Simulation summary

Task: estimate the r²SCAN+rVV10 result for a Si(Ni) center in Ba1 Ni1 O2 (Cmcm) (1 in 8).
Answer: total spin moment per cell 2 Bohr magnetons and maximum local spin moment 0.985 Bohr magnetons

Task: estimate the HSE12s result for a P(Zn) center in O4 V2 Zn1 (I41/amd) (1 in 4) (remark: not the ground state).
Answer: total spin moment per cell 17 Bohr magnetons and maximum local spin moment 2.278 Bohr magnetons

Q: What does rSCAN give for a Fe(Zn) center in cubic ZnO2 (25% Fe) (remark: doubtful: the moment doesn't fit the electron count, so bands are partly filled on this k-mesh)?
A: The total spin moment per cell is 2.224 Bohr magnetons and the maximum local spin moment is 2.411 Bohr magnetons.

Q: What does r2SCAN give for a Hf(Fe) center in Fe1 Ge2 (I4/mcm) (1 in 8) (remark: doubtful)?
A: The total spin moment per cell is 11.02 Bohr magnetons.

Q: What does r2SCAN give for a Gd(Zr) center in K2NiF4-type Ba2ZrO4 (1 in 5)?
A: The total spin moment per cell is 6 Bohr magnetons and the maximum local spin moment is 6.659 Bohr magnetons.

Q: What does r²SCAN+rVV10 give for a neutral O vacancy (next to 1 Al, 1 Ga and 2 Ni) in NiGaAlO4 (Imma) (28-atom cell) (remark: not the ground state)?
A: The total spin moment per cell is 8 Bohr magnetons and the maximum local spin moment is 1.657 Bohr magnetons.

Q: What does r²SCAN+rVV10 give for a Mg(Si) center in Cu1 O3 Si1 (Pmma) (12.5% Mg) (remark: not the ground state)?
A: The total spin moment per cell is 6 Bohr magnetons and the maximum local spin moment is 0.702 Bohr magnetons.

Q: What does PBEsol give for a Cu(Pb) center in rhombohedral Cs4PbBr6 (1 in 4)?
A: The total spin moment per cell is 1 Bohr magnetons and the maximum local spin moment is 0.441 Bohr magnetons.

Task: estimate the PBEsol result for a V(O)[0] center (site 5 of 6) in Cu1 Mg2 O6 Te1 (P1) (30-atom cell).
Answer: total spin moment per cell 3 Bohr magnetons and maximum local spin moment 0.632 Bohr magnetons

Task: estimate the r²SCAN+rVV10 result for a Mg(Ti) center in Mn1 Se4 Ti1 V1 (P1) (1 in 4).
Answer: total spin moment per cell 0.000 Bohr magnetons and maximum local spin moment 4.450 Bohr magnetons

Task: estimate the optB86b-vdW result for a P(S) center (next to 3 Bi) in Bi2 Ge2 S2 Te3 (R3m) (1 in 8) (remark: doubtful).
Answer: total spin moment per cell 0.001 Bohr magnetons and maximum local spin moment 0.000 Bohr magnetons

Task: estimate the LDA+U result for Mn substituting for Cr in CrF5 (Pbcm) (1 in 4).
Answer: total spin moment per cell 5 Bohr magnetons and maximum local spin moment 2.132 Bohr magnetons

Q: What does HSE06 give for a V(Sr)[0] center in As4 Ca3 P2 Sr3 (P-62m) (36-atom cell) (remark: doubtful)?
A: The total spin moment per cell is 0.496 Bohr magnetons and the maximum local spin moment is 0.144 Bohr magnetons.

Q: What does r²SCAN+rVV10 give for a K(Sr) center in tetragonal double perovskite Sr2ZnWO6 (1 in 6) (remark: doubtful)?
A: The total spin moment per cell is 0.161 Bohr magnetons and the maximum local spin moment is 0.030 Bohr magnetons.

Q: What does LDA give for a neutral C vacancy in NiC2O4 (P21/c) (28-atom cell) (remark: not the ground state)?
A: The total spin moment per cell is 8 Bohr magnetons and the maximum local spin moment is 1.587 Bohr magnetons.

Task: estimate the LDA result for an Ag(Ge) center in Ge1 O4 Zr1 (I41/a) (1 in 4).
Answer: total spin moment per cell 1 Bohr magnetons and maximum local spin moment 0.273 Bohr magnetons

Task: estimate the r2SCAN result for a Hg(Tl) center in Al1 F5 Tl2 (Cmcm) (1 in 8).
Answer: total spin moment per cell 1 Bohr magnetons and maximum local spin moment 0.432 Bohr magnetons

Q: What does r2SCAN give for an In(Ta) center in M'-type YTaO4 (1 in 4)?
A: The total spin moment per cell is 2 Bohr magnetons.

Q: What does PBEsol give for a Cu(Co) center (site 2 of 4) in Al1 Co1 (P3m1) (25% Cu) (remark: doubtful)?
A: The total spin moment per cell is 2.558 Bohr magnetons.

Task: estimate the r²SCAN+D3(BJ) result for rhenium substituting for tin in stannite-type Cu2ZnSnSe4 (1 out of 5).
Answer: total spin moment per cell 1.094 Bohr magnetons and maximum local spin moment 0.601 Bohr magnetons

Task: estimate the HSE06 result for a Se(Zn) center in Mo1 O4 Zn1 (P2/c) (1 in 4).
Answer: total spin moment per cell 2 Bohr magnetons

Q: What does mTASK give for a V(O)[0] center (site 3 of 8) in Ag2 Mo3 O16 Te3 (C2) (24-atom cell)?
A: The total spin moment per cell is 2.001 Bohr magnetons and the maximum local spin moment is 0.973 Bohr magnetons.

Task: estimate the LDA result for a neutral H interstitial in SrMoGeO5 (C2/c) (32-atom cell) (remark: doubtful: the moment doesn't fit the electron count, so bands are partly filled on this k-mesh).
Answer: total spin moment per cell 7.682 Bohr magnetons and maximum local spin moment 1.779 Bohr magnetons

Q: What does LDA give for a Hg(Ga) center in Ga1 I4 Li1 (I-4) (1 in 5)?
A: The total spin moment per cell is 0.991 Bohr magnetons and the maximum local spin moment is 0.165 Bohr magnetons.

Q: What does optB88-vdW give for an In(Sr) center in double perovskite Sr2AlTaO6 (1 in 8)?
A: The total spin moment per cell is 0.999 Bohr magnetons and the maximum local spin moment is 0.466 Bohr magnetons.

Task: estimate the TASK result for an In(Sn) center in Br6 Sn1 Zr1 (C2/m) (1 in 4).
Answer: total spin moment per cell 1 Bohr magnetons and maximum local spin moment 0.386 Bohr magnetons

Q: What does SOGGA give for a Cl(O) center (site 1 of 2) in Ge2 O8 Sc1 Ta1 (I-4m2) (1 in 32)?
A: The total spin moment per cell is 0.999 Bohr magnetons and the maximum local spin moment is 0.272 Bohr magnetons.

Q: What does LDA+U give for a V(Ta)[0] center in Fe1 Mg2 O6 Ta1 (R3) (40-atom cell) (remark: not the ground state)?
A: The total spin moment per cell is 15 Bohr magnetons and the maximum local spin moment is 4.144 Bohr magnetons.

Q: What does r2SCAN give for a V(Ti)[0] center (site 1 of 3) in O13 Rb2 Ti6 (C2/m) (42-atom cell)?
A: The total spin moment per cell is 2 Bohr magnetons and the maximum local spin moment is 0.680 Bohr magnetons.

Task: estimate the LDA+SOC result for Sb substituting for Se (site 1 of 2) in Mg3Se2Te (Cc) (1 in 16).
Answer: total spin moment per cell 0.940 Bohr magnetons, maximum local spin moment 0.208 Bohr magnetons and maximum on-site orbital magnetic moment (absolute value) 0.079 Bohr magnetons

Q: What does PBEsol give for a Cr(Si) center in Ag2 O4 Si1 Zn1 (Pc) (1 in 4) (remark: doubtful: the moment doesn't fit the electron count, so bands are partly filled on this k-mesh)?
A: The total spin moment per cell is 1.451 Bohr magnetons and the maximum local spin moment is 1.150 Bohr magnetons.

Task: estimate the PBEsol result for a Si(Al) center (site 1 of 4) in Al7 As1 P6 (Imm2) (1 in 14) (remark: doubtful).
Answer: total spin moment per cell 0.287 Bohr magnetons and maximum local spin moment 0.013 Bohr magnetons